crystal  symmetry  case  method  result
LaYO3  P21/m  (010) surface, 5.7 Å film  PBE  mean NN distance 2.202 Å; film thickness t from the outermost nuclear positions 4.208 Å; shortest interatomic distance 2.142 Å
CuPt-ordered GaAs₀.₅Sb₀.₅  -  -  PBEsol  formation energy per atom -0.18 eV per atom